DFT-r2SCAN run on Ge (germanium) (Fd-3m, no. 227), perfect 60° dislocation, Burgers vector 1/2⟨110⟩, line along ⟨110⟩, glide plane (111), core structure: glide set, with a 5/7 ring and its core atoms paired along the line, dipole array with cores 20 Å apart (remark: not checked against measurements) finished: prelogarithmic energy factor = 0.515 eV/Å, excess volume per unit length of dislocation line = 2.8 Å³/Å